Calculated properties

Al3In2Ga3N8 (P-4)
functional: PBE+D3(BJ)
remark: doubtful: it includes the strain energy of another functional's geometry
energy of mixing ΔE$_{mix}$ (reference states: In$_5$Ga$_3$N$_8$ and Al$_5$Ga$_3$N$_8$, both in space group P$\bar{4}$): 31.69 meV/atom